First-principles data

Within r²SCAN on r²SCAN+rVV10 geometries, a surface Ru atom (bonded to 9 Ru, and to N of the adsorbate; 0.1 Å above the adsorbate-free surface's top heavy atom) beside intact adsorbed BuNH2 on bare Ru(0001) surface (at a coverage of 0.99/nm²) is found to have a net Bader charge of the ruthenium atom in the ground state of 0.11 e and a Q_Bader of Ru (final state, incl. core-hole charge) of -0.18 e.